Computed values

crystal, system, functional, remark, Zn 2p3/2 chemical shift referenced to the substrate's own Zn 2p3/2 line [eV]
"ZnO(10-10) (wurtzite), fluorinated, 11.9 F per square nanometre", "surface Zn atom (bonded to O and 2 F, and to Cl of the adsorbate; 0.2 Å below the adsorbate-free surface's top heavy atom) beside intact adsorbed SiMe3Cl, areal coverage of 0.75 per square nanometer", PBEsol ΔSCF on r2SCAN+rVV10 geometries, "its lab check passed, but had no case like this; the surface is metastable, as it has a lower form; at best metastable, as a reacted form is lower; a bond of the surface opens", 0.76